Calculated properties

YScAsTe in R3m, (11-20) surface, 10.0 Å film; DFT-r2SCAN; work function: 3.43 eV
rhombohedral Sc4Pd2CuIn (10-10) surface in R-3m, No. 166, t_film = 5.4 Å; DFT-HSE06; work function: 3.42 eV
monoclinic Ta5Mo3 (010) surface in C2/m, No. 12, t_film = 8.0 Å; r²SCAN+SOC; work function: 3.83 eV
tetragonal SrAu2Ge2 (110) surface in P4/nmm, No. 129, t_film = 8.9 Å; DFT-PBEsol; work function: 3.95 eV
tetragonal Y5Te (110) surface in P4/mmm, No. 123, t_film = 5.4 Å; DFT (LDA); work function: 2.60 eV
TaWSi, thin (010)-oriented layer, film thickness ca. 9 Å, Miller indices {100} referred to the underlying tetragonal lattice; DFT-r2SCAN; work function: 3.98 eV
orthorhombic Pt5PdGe2Si (010) surface in Amm2, No. 38, t_film = 22.8 Å; r²SCAN+D3(BJ); work function: 5.02 eV
Sc4Ir2Rh in R-3m, (10-11) surface, 7.6 Å film; r²SCAN+rVV10; work function: 3.06 eV